Computed values

compound	symmetry	method	D(E_F) [per eV per atom]
Ba3Pd2Au2Ge4	Immm	r²SCAN	0.69
Ta3PtN	P21/m	r²SCAN	0.54
Sr2Au4InGe3	P-4m2	r²SCAN	0.38
MnSn3	P-1	r²SCAN	0.48